Calculated properties

Calculations on the aqueous cleavage of the Si-O bond of Si(OSiH3)2F-OSiH3 (a cluster model of SiO2) by F⁻ (3 further explicit waters, etchant at 1 mol/L, associative path) with ωB97M-V/SMD//B3LYP-D4 (remark: this method missed its lab check) yield an E_elec rel. to isolated reactants (INT, adduct) of -78.2 kJ/mol.